Crystal  Space group  Case  Functional  Remark  Binding energy (positive if they attract) (Fermi level at the conduction band's bottom) [eV]
orthorhombic HfO$_{2}$  Pca2$_{1}$, No. 29  tantalum–hydrogen defect pair (Ta$_{\mathrm{Hf}}$–H$_{\mathrm{i}}$)  hybrid DFT (HSE06)  some electrons of Ta_Hf–H_i(-6) may be the host's own; Ta_Hf–H_i(-6) may not be converged; some electrons of Ta_Hf(-5) may be the host's own; Ta_Hf(-5) may not be converged  0.08